Computed values

[HSE06] As_2O≡Ga• centre near the interface of Al2O3 on Ga-terminated GaAs(001), 0.8 Å into the GaAs from interface 1, the upper cation-terminated (001) face of GaAs against Al2O3, total charge +1, reaction: Ga-H + H on an anion → bare Ga + H2 (remark: one path at one site in one model; not checked against measurements): initial-state energy relative to an isolated neutral dangling bond, gas-phase H2 and a hole at the valence-band maximum of GaAs = -1.49 eV, transition-state energy relative to an isolated neutral dangling bond, gas-phase H2 and a hole at the valence-band maximum of GaAs = -0.72 eV, product-state energy referenced to the neutral dangling bond alone, gaseous H2 and a hole at the valence band edge of GaAs = -0.78 eV